First-principles data

- Nb$_2$Mn$_3$Al (Cmmm): RPA@PBEsol (remark: doubtful: it includes the strain energy of another functional's geometry) heat of formation -0.1 eV per atom
- InGa$_2$BSb$_4$ (R3m): mBEEF (remark: doubtful: it includes the strain energy of another functional's geometry) heat of formation 0.1 eV per atom
- Ti$_5$Ir$_3$ (Im-3m): PET-OMat-S (machine-learned potential) heat of formation -0.8 eV per atom
- TaAsSe (Immm): RPA@r2SCAN heat of formation -0.6 eV per atom
- LuCo (Pm-3m): LDA (remark: doubtful: it includes the strain energy of another functional's geometry) heat of formation -0.2 eV per atom
- alpha-Nb$_2$C (Pnma): GAM heat of formation -0.2 eV per atom [experimental value: Nb2C (phase not stated): formation enthalpy = -186.3 kJ/mol (298 K)]
- SrSn2NiF8 (P2/m): r2SCAN (remark: doubtful: it includes the strain energy of another functional's geometry) heat of formation -2.7 eV per atom
- PbHg3TeSe3 (Cm): rMS-RPBEl (remark: doubtful: it includes the strain energy of another functional's geometry) heat of formation -0.2 eV per atom
- Hf$_4$ZrSe$_8$Te$_2$ (P3m1): LDA (remark: doubtful: it includes the strain energy of another functional's geometry) heat of formation -1.2 eV per atom
- Mg$_2$ScWO$_6$ (R3): r2SCAN heat of formation -2.9 eV per atom
- Cs$_2$CdSnTeSe$_3$ (Cm): MACE-MPA-0 (machine-learned potential) heat of formation -0.8 eV per atom
- Y$_4$O$_3$ (I4/mmm): r2SCAN heat of formation -2.6 eV per atom
- NaOsOBr$_4$ (C2/m): SevenNet-0 (machine-learned potential) (remark: doubtful: it includes the strain energy of another functional's geometry) heat of formation -0.9 eV per atom
- LaCoIn6 (P4/mmm): HSE06 heat of formation -0.2 eV per atom
- NiInSn (F-43m): RPA@r2SCAN heat of formation -0.2 eV per atom
- Y$_3$Ag$_4$Al$_2$ (C2/m): PBEsol heat of formation -0.4 eV per atom